First-principles data

With transition-state theory on ωB97M-V//r2SCAN+rVV10, we obtain for the reaction O-[C3H9Si]* + AlEt3 → O-AlEt2* + [C3H9Si]Et (AlEt3 = triethylaluminium) at a full inhibitor layer of (dimethylamino)trimethylsilane (bound by SiMe3(NMe2) + H* → SiC3H9* + C2H7N; 2.8 per nm²) on amorphous SiO2 with 4.1 OH/nm² (lateral cell area 1.45 nm², under 10 Pa of gas) (remark: not checked against measurements; one patch of a glass that a learned potential made; the slab has a lower form; with estimated vibrations) a log10 k_fwd (k_fwd in s⁻¹, adsorbed reactant) at 250 °C of -7.7. With PBE0-D3(BJ)//ωB97X-D3(BJ), we obtain for gaseous Sb(SiH3)3 (name: tris(silyl)antimony) (remark: not checked against measurements) an ionization energy without geometry relaxation of 8.83 eV, an adiabatic ionization energy of 7.84 eV, an adiabatic electron affinity (EA_a) of 0.34 eV and an anion VDE of 1.52 eV. With scalar-relativistic LDA, we obtain for the silicon–zirconium neutral-atom pair in isolation (lowest electronic state found, unrestricted calculation) (remark: unlike r2SCAN's) a number of spin-up minus spin-down electrons with the atoms 1.4 Å apart of 0.00 and a number of spin-up minus spin-down electrons with the atoms 1.5 Å apart of 0.00. With HSE06-D3//r2SCAN+rVV10, we obtain for HCl on an a-Al2O3 slab with a surface density of 7.2 F per nm² (0.90 intact molecules per nm²) (remark: not checked against measurements; one small patch, and a learned potential made the glass; the surface is metastable, as it has a lower form; a bond of the surface opens) an adsorption energy, defined as E(adsorbate/surface) − E(surface) − E(free adsorbate) of -0.66 eV.